Calculated properties

## AlAs (No. 216), Fe_Al substitutional defect at a 90° Shockley partial with Al core, Burgers vector 1/6⟨112⟩, line along ⟨110⟩, glide plane (111), core structure: glide set, with the double-period reconstruction, one defect per 16.1 Å of line
DFT-r2SCAN results
distance between iron and its closest atom in the bulk, charge -1: 2.45 angstrom
Lowdin charge of Fe, bulk defect in charge state -1: 0.98 e
Hirshfeld magnetic moment of Fe in the bulk in charge state -1: 3.38 Bohr magnetons